Simulation summary

Crystal, System, Functional, Remark, Energy of the substitutional H above the most stable state of H there [eV], Energy of the interstitial H above the most stable state of H there [eV]
H diffusion along the Σ11 (113)[1-10] symmetric tilt grain boundary in bcc Mo, -, r2SCAN, this method missed its lab check, 1.20, 0.00
H diffusion along the coincidence interface of Mo(110) with two sheets of graphene, "matched at 16:22 surface cells, rotated by 6.2°, graphene strained by -0.1% and -2.6%", rev-vdW-DF2, the same calculation in r2SCAN missed its lab check; an idealized interface, 1.11, 0.00